[DFT-r2SCAN] CuHgTeI (Pmma, No. 51): calculated Kane parameter E_p for the transition across the lowest direct bandgap = 0.00 eV
[DFT-r2SCAN] Mg3Al4C4S (P63/mmc, No. 194), gap: HSE06, wavelength: 633, thickness: 500: calculated Kane parameter E_p for the transition across the lowest direct bandgap = 0.00 eV